Calculated properties

1. Sr₂HfTiO₆ (P4/mmm): mBJ (remark: doubtful) hole eff. mass (directional harmonic avg.) 1.504 mₑ
2. SnSiO₄ (P2₁/c), +2.4% (001) biaxial strain, out-of-plane dimension fixed: GLLB-SC hole eff. mass (directional harmonic avg.) 1.780 mₑ
3. cubic KTaO₃, -3% biaxial strain parallel to (001): GGA-PBE (remark: doubtful) hole eff. mass (directional harmonic avg.) 1.470 mₑ
4. B₂NP (P6̄m2): rSCAN hole eff. mass (directional harmonic avg.) 0.122 mₑ
5. MgTa2O6 (P42/mnm), +0.8% uniaxial strain along [001]: GGA-PBE hole eff. mass (directional harmonic avg.) 1.823 mₑ
6. TiSiO₄ (Pnc2): GGA-PBE hole eff. mass (directional harmonic avg.) 1.476 mₑ, Voigt–Reuss–Hill shear modulus 112.5 GPa, VRH Young's modulus 292.7 GPa
7. CuPt-ordered InAlP₂, -1.2% biaxial strain parallel to (0001): PW91 hole eff. mass (directional harmonic avg.) 0.274 mₑ
8. LuGa₂AlS₆ (R3), +3% biaxial strain parallel to (0001): rev-vdW-DF2 hole eff. mass (directional harmonic avg.) 0.670 mₑ
9. Sc₄GaN₅ (R3̄m): optB86b-vdW hole eff. mass (directional harmonic avg.) 0.638 mₑ
10. HfTiO4 (P21212), -2% biaxial strain in the (001) plane: GGA-PBE hole eff. mass (directional harmonic avg.) 1.211 mₑ, mean biaxial stress (tension positive) -6.609 GPa
11. antifluorite K₂O (Fm3̄m): GGA-PBE (remark: doubtful) hole eff. mass (directional harmonic avg.) 4.298 mₑ
12. CdZn₄SSe₄ (Imm2): r²SCAN hole eff. mass (directional harmonic avg.) 0.294 mₑ